First-principles data

clean TiN(100) surface, ordered monolayer of the thiol C2H6S (R-SH → RS* + ½ H2, R = ethyl) by BEEF-vdW on rev-vdW-DF2 geometries (remark: not checked against measurements; a small difference, which magnifies errors) → incremental reaction energy per added molecule (3.20 → 3.74 nm⁻², negative if exothermic) -0.8 eV, incremental reaction energy per added molecule (3.74 → 4.48 nm⁻², negative if exothermic) -1.1 eV
clean Ru(0001), inhibitor layer of butylsilane (bound by SiH3(nBu) → SiC4H10* + H2), slab cell with a surface area of 1.57 nm² by RPBE//r²SCAN+rVV10 (remark: r2SCAN+rVV10 missed its lab check on layers' densities and losses; some protons have moved) → reaction energy per additional molecule on increasing the coverage from 5.1 to 5.7 nm⁻² 1.33 eV, reaction energy per additional molecule on increasing the coverage from 5.7 to 6.3 nm⁻² 1.28 eV
clean W(110), inhibitor layer of HCOOH (bound by HCOOH → CHO2* + ½ H2), slab cell with a surface area of 1.48 nm² by r²SCAN+rVV10 (remark: this method missed its lab check on layers' densities and losses) → reaction energy per additional molecule on increasing the coverage from 4.7 to 6.1 nm⁻² -2.53 eV, reaction energy per additional molecule on increasing the coverage from 6.1 to 6.7 nm⁻² -2.16 eV
clean Cu(111), ordered monolayer of the phosphonic acid C8H19O3P (R-PO(OH)2 → RPO3* + H2, R = octyl) by rev-vdW-DF2 (remark: not checked against measurements; a small difference, which magnifies errors; at one density or more, includes a rearrangement of the surface) → incremental reaction energy per added molecule (4.55 → 5.21 nm⁻², negative if exothermic) 0.3 eV
adsorbate-free monoclinic HfO₂(1̄11) surface, ordered monolayer of the thiol C12H23F3S (R-SH → RS* + H*, R = 12,12,12-trifluorododecyl, H* on a surface anion) by rev-vdW-DF2 (remark: not checked against measurements; a small difference, which magnifies errors; at one density or more, protons moved, so the layer isn't quite the equation's product) → incremental reaction energy per added molecule (2.29 → 4.58 nm⁻², negative if exothermic) -1.2 eV
bare amorphous Al2O3, inhibitor layer of aniline (bound by aniline → C6H6N* + H*), 1.11 nm² cell by r²SCAN+rVV10 (remark: this method missed its lab check on layers' densities and losses; one patch of a glass that a learned potential made) → reaction energy per additional molecule on increasing the coverage from 0 to 0.9 nm⁻² -1.95 eV, reaction energy per additional molecule on increasing the coverage from 0.9 to 1.8 nm⁻² -1.30 eV, reaction energy per additional molecule on increasing the coverage from 1.8 to 2.7 nm⁻² -1.33 eV, reaction energy per additional molecule on increasing the coverage from 2.7 to 3.6 nm⁻² -0.84 eV
methylated a-SiO₂ (SiOCH model) with 2.8 Si-CH₃ and 1.4 OH per nm², inhibitor layer of isopropanol (bound by iPrOH + OH* → C3H7O* + H2O), slab cell with a surface area of 1.45 nm² by HSE06-D3(BJ)//r²SCAN+rVV10 (remark: r2SCAN+rVV10 missed its lab check on layers' densities and losses; another form might fill its gaps; one patch of a glass that a learned potential made; the slab may have a lower form; this layer may not form) → reaction energy per additional molecule on increasing the coverage from 0 to 0.7 nm⁻² -0.32 eV, reaction energy per additional molecule on increasing the coverage from 0.7 to 1.4 nm⁻² 0.97 eV
amorphous TiO₂ film surface with an areal OH density of 4.1/nm², inhibitor layer of butylphosphonic acid (bound by BuPO3H2 + OH* → PC4H10O3* + H2O), slab cell with a surface area of 1.46 nm² by rev-vdW-DF2//r²SCAN+rVV10 (remark: r2SCAN+rVV10 missed its lab check on layers' densities and losses; one patch of a glass that a learned potential made) → reaction energy per additional molecule on increasing the coverage from 0 to 0.7 nm⁻² -1.34 eV, reaction energy per additional molecule on increasing the coverage from 0.7 to 1.4 nm⁻² -1.15 eV, reaction energy per additional molecule on increasing the coverage from 1.4 to 2 nm⁻² -0.98 eV, reaction energy per additional molecule on increasing the coverage from 2 to 2.7 nm⁻² -1.40 eV, reaction energy per additional molecule on increasing the coverage from 2.7 to 3.4 nm⁻² -0.88 eV, reaction energy per additional molecule on increasing the coverage from 3.4 to 4.1 nm⁻² 0.14 eV